[ωB97M-V/SMD//B3LYP-D4] transition state in the aqueous oxidation of the Si-Sb bond of SiH2(OH)-SbH2 (a cluster model of antimony-doped silicon) by H2O2 with HF, 3 further explicit waters, etchant at 1 mol/L, its parts already together, one-step oxidation; at this point: Si-O forms, Sb-O forms, Si-Sb breaks, O-O breaks and 3 H transfers: Si-Sb Wiberg bond order (bond to the leaving group) = 0.73, intrinsic atomic orbital charge on the central Si = 1.00 e, intrinsic atomic orbital charge on the leaving Sb = 0.02 e, Si-O Wiberg bond order (forming bond) = 0.50